Calculated properties

ordered GaSe0.5S0.5 (No. 160), two-dimensional structure, number of layers: 2; r2SCAN+D3(BJ) (remark: doubtful); ionization energy 5.72 eV
Ga3Zn6Sr2 (No. 189), (10-10) slab, film thickness 20.0 Å; rev-vdW-DF2; vacuum work function 3.42 eV